Within r2SCAN meta-GGA, Ge in place of Si at the interface of WSi2(110) on Si(001) (1.12×10¹⁴ per cm²) (remark: an idealized interface; this method failed its lab check) is found to have an electron Schottky barrier height of 0.58 eV and a p-type SBH of 0.20 eV.
the monoclinic As2Te3 (001)/monoclinic Zn3Mo2O9 (001) interface was studied in r2SCAN+rVV10 with HSE06 band edges, where its band offset VBM(As2Te3) − VBM(Zn3Mo2O9) equals 2.12 eV and its band offset CBM(As2Te3) − CBM(Zn3Mo2O9) equals -1.62 eV.